According to PBEsol ΔSCF on r2SCAN geometries, F on C's site next to Sc on Si's site in 4H-SiC (P63mc) (4H polytype, charge +2, on the C site with 4 Si at 1.88 to 1.90 Å and the Si site with 4 C at 1.88 to 1.89 Å, atom: Sc with 3 C at 2.08 to 2.14 Å and 1 F at 2.09 Å, part of the defect) (remark: such values missed their lab check, which had only other elements) has a core-level Sc 2p binding-energy shift (relative to Sc on Si's site at charge -1) of 1.95 eV. According to HSE06 ΔSCF on r2SCAN geometries, Sc on Mg's site next to interstitial H in MgO (Fm-3m) (charge 0, atom: Sc with 1 H at 1.72 Å and 6 O at 2.17 to 2.19 Å, part of the defect) (remark: such values missed their lab check, which had only other elements) has a core-level Sc 2p binding-energy shift (relative to Sc on Mg's site at charge +1) of -1.64 eV. At the HSE06 ΔSCF on r2SCAN geometries level, Be_Al–Sc_Al in wurtzite AlN (P6_3mc) (charge -1, atom: Sc with 5 N at 2.01 to 2.82 Å, part of the defect) (remark: such values missed their lab check, which had only other elements) shows a core-level Sc 2p binding-energy shift (relative to Sc on Al's site at charge 0) of -0.59 eV. At the HSE06 ΔSCF on r2SCAN geometries level, Al_Sc–F_O in bixbyite Sc2O3 (charge -1, on the Sc site with 6 O at 2.12 Å, atom: Sc with 5 O at 2.06 to 2.31 Å and 1 F at 2.19 Å, 2.2 Å from the defect) (remark: such values missed their lab check, which had only other elements) shows a core-level Sc 2p binding-energy shift (relative to the same site in the perfect crystal) of -2.50 eV and a core-level Sc 2p binding-energy shift (relative to the mean over Sc's sites in the perfect crystal) of -2.53 eV.